DFT results

formula & space group & functional & result \\
\hline
LiAgPb2Cl6 & R3 & HSE06 & calculated widest gap near the Fermi level 4.669 eV; calculated gap between filled and empty levels 4.669 eV \\
Pd2NiAu & P4/mmm & HSE06 & calculated band gap 0.00 eV \\